DFT results

With optB88-vdW, we obtain for the (1 0 0) surface plane of Ti₂PdSi₂ in P4/mbm, No. 127 (d_slab = 6.2 Å) (remark: doubtful: it includes the strain energy of another functional's geometry) a specific surface energy of 2.10 J/m2.